DFT results

| Crystal | Space group | Case | Functional | Remark | Result |
|---|---|---|---|---|---|
| cubic GaAs (gallium monoarsenide) | F-43m, #216 | As primary knock-on atom (PKA), E_recoil = 14.3 eV, single run, T = 0 K, N = 144 atoms, CN = 4 (Ga), PKA direction [0.75 0.4 1], 54° off the PKA→Ga bond vector, impact parameter b = 1.3 Å to As 3.8 Å ahead | r2SCAN molecular dynamics | - | PKA kinetic energy at t = 6.74 fs 13.56 eV; PKA kinetic energy at t = 8.64 fs 13.17 eV; PKA kinetic energy at t = 12.54 fs 12.28 eV; PKA kinetic energy at t = 18.65 fs 11.01 eV; PKA kinetic energy at t = 27.3 fs 9.75 eV; PKA kinetic energy at t = 41.61 fs 6.79 eV |
| cubic Ge (germanium) | Fd-3m, #227 | Ge primary knock-on atom (PKA), primary knock-on atom with 4 bonds to Ge, given 20.6 eV of kinetic energy along [-1 0.19 0], 47° from head-on with a bonded neighbor, aimed 1.5 Å wide of the Ge atom 4.5 Å ahead, one 144-atom simulation at 0 K | r2SCAN molecular dynamics | - | PKA kinetic energy at t = 5.9 fs 19.54 eV; PKA kinetic energy at t = 9.04 fs 18.30 eV; PKA kinetic energy at t = 12.3 fs 16.80 eV; PKA kinetic energy at t = 17.47 fs 14.73 eV; PKA kinetic energy at t = 26.73 fs 13.12 eV; PKA kinetic energy at t = 40.26 fs 11.89 eV |
| cubic SiC (carborundum) | F-43m, #216 | C primary knock-on atom (PKA), primary knock-on atom with 4 bonds to Si, given 39.1 eV of kinetic energy along [0.32 -0.48 1], 26° from head-on with a bonded neighbor, aimed 0.8 Å wide of the Si atom 1.7 Å ahead, one 184-atom simulation at 0 K | r2SCAN molecular dynamics | - | PKA kinetic energy at t = 2.25 fs 33.49 eV; PKA kinetic energy at t = 3.16 fs 27.09 eV; PKA kinetic energy at t = 5.16 fs 16.03 eV; PKA kinetic energy at t = 7.05 fs 18.08 eV; PKA kinetic energy at t = 10.97 fs 16.45 eV; PKA kinetic energy at t = 15.82 fs 10.71 eV |
| cubic SiGe | F-43m, #216 | Ge primary knock-on atom (PKA), struck atom bonded to 4 Si, 27.1 eV transferred, single event, 144 atoms per cell, 0 K, initial momentum ~3° off [110] and 33° off the direction to a bonded atom, Ge lying 3.9 Å downrange at a lateral offset of 0.2 Å | r2SCAN molecular dynamics | - | PKA kinetic energy at t = 5.31 fs 25.71 eV; PKA kinetic energy at t = 8.05 fs 23.81 eV; PKA kinetic energy at t = 12.42 fs 19.87 eV; PKA kinetic energy at t = 18.9 fs 16.06 eV; PKA kinetic energy at t = 25.92 fs 13.59 eV; PKA kinetic energy at t = 38.96 fs 5.34 eV |
| Si3N4 (trisilicon tetranitride) | - | N primary knock-on atom (PKA), one simulation in a 182-atom β-Si3N4 cell at 0 K, 20.6 eV transferred to an atom outside the threefold axes with 3 bonds to Si, momentum tilted approx. 3° from [10-10] and 74° from the direction of a bonded neighbour, N atom at forward distance 4.2 Å and lateral offset 0.2 Å | r2SCAN molecular dynamics | - | PKA kinetic energy at t = 27.27 fs 1.07 eV; PKA kinetic energy at t = 40.74 fs 1.69 eV; PKA kinetic energy at t = 58.43 fs 0.68 eV; PKA kinetic energy at t = 88.77 fs 0.18 eV; PKA kinetic energy at t = 130.16 fs 0.22 eV; PKA kinetic energy at t = 196.63 fs 0.07 eV |
| Si2N2O (disilicon dinitride oxide) | - | O primary knock-on atom (PKA), sinoite structure, c < b < a, PKA bonded to 2 Si, 200-atom supercell, 0 K, recoil away from a neighbor about 3° off their bond axis, 29° from the direction to a bonded neighbor, 99° from the c axis, impact parameter 0.5 Å with the N atom 2.7 Å ahead, single trajectory, PKA energy 20.6 eV | r2SCAN molecular dynamics | - | PKA kinetic energy at t = 2.85 fs 15.00 eV; PKA kinetic energy at t = 4.31 fs 9.46 eV; PKA kinetic energy at t = 5.92 fs 6.91 eV; PKA kinetic energy at t = 9.08 fs 7.39 eV; PKA kinetic energy at t = 12.65 fs 5.80 eV; PKA kinetic energy at t = 19.11 fs 3.73 eV |
| cubic Si (elemental silicon) | Fd-3m, #227 | Si primary knock-on atom (PKA), primary knock-on atom with 4 bonds to Si, given 27.1 eV of kinetic energy along [-0.04 -0.73 1], 35° from head-on with a bonded neighbor, aimed 0.6 Å wide of the Si atom 3.8 Å ahead, one 144-atom simulation at 0 K | r2SCAN molecular dynamics | - | PKA kinetic energy at t = 3.32 fs 25.61 eV; PKA kinetic energy at t = 5.03 fs 23.63 eV; PKA kinetic energy at t = 7.76 fs 19.51 eV; PKA kinetic energy at t = 10.77 fs 16.53 eV; PKA kinetic energy at t = 16.13 fs 15.33 eV; PKA kinetic energy at t = 24.42 fs 10.09 eV |
| MgO | Fm-3m | recoiling O atom, bonded to 6 Mg, 184-atom cell at 0 K, kicked about 3° off [110], 44° from pointing at a bonded neighbour, on a line that passes 0.2 Å from the O atom 3.0 Å ahead, one trajectory after a recoil of 20.6 eV | r2SCAN molecular dynamics | - | PKA kinetic energy at t = 27.66 fs 1.14 eV; PKA kinetic energy at t = 43.52 fs 0.41 eV; PKA kinetic energy at t = 62.27 fs 0.12 eV; PKA kinetic energy at t = 92.27 fs 0.24 eV; PKA kinetic energy at t = 139.59 fs 0.07 eV; PKA kinetic energy at t = 208.84 fs 0.08 eV |
| AlN | P63mc | recoiling Al atom, wurtzite structure, bonded to 4 N, 192-atom cell at 0 K, kicked about 3° off the line of one of its bonds, away from that neighbour, 67° from pointing at a bonded neighbour, 72° from the c axis, on a line that passes 1.3 Å from the Al atom 4.2 Å ahead, one trajectory after a recoil of 29.7 eV | r2SCAN molecular dynamics | - | PKA kinetic energy at t = 37.07 fs 0.69 eV; PKA kinetic energy at t = 54.05 fs 0.03 eV; PKA kinetic energy at t = 81.15 fs 0.73 eV; PKA kinetic energy at t = 120.1 fs 0.06 eV; PKA kinetic energy at t = 180.5 fs 0.15 eV; PKA kinetic energy at t = 271.73 fs 0.08 eV |
| Al2O3 (aluminum(III) oxide) | - | O primary knock-on atom (PKA), corundum lattice, primary knock-on atom with 4 bonds to Al, 190-atom simulation cell at 0 K, initial velocity roughly 3° off one bond, towards the bond partner, 3° from the direction of a bonded neighbour and 120° to the c axis, impact parameter 0.1 Å for the Al atom 1.9 Å ahead, one run at a recoil energy of 42.8 eV | r2SCAN molecular dynamics | - | PKA kinetic energy at t = 2.48 fs 35.62 eV; PKA kinetic energy at t = 4 fs 16.18 eV; PKA kinetic energy at t = 5.79 fs 0.23 eV; PKA kinetic energy at t = 8.87 fs 4.87 eV; PKA kinetic energy at t = 12.83 fs 7.01 eV; PKA kinetic energy at t = 18.31 fs 8.19 eV |
| SiO2 (silicon(IV) oxide) | - | O primary knock-on atom (PKA), α-quartz phase, one run, 17.2 eV primary knock-on atom with 2 bonds to Si, 180 atoms, T = 0 K, initial velocity along [1 -0.75 -0.25 0.2] at 66° to one of its bond vectors, aimed 1.4 Å off the O atom 3.0 Å ahead | r2SCAN molecular dynamics | may be off, as a trajectory didn't conserve energy well | PKA kinetic energy at t = 3.14 fs 16.30 eV; PKA kinetic energy at t = 3.95 fs 15.89 eV; PKA kinetic energy at t = 5.58 fs 14.95 eV; PKA kinetic energy at t = 8.15 fs 12.98 eV; PKA kinetic energy at t = 13.05 fs 7.92 eV; PKA kinetic energy at t = 19.73 fs 3.86 eV |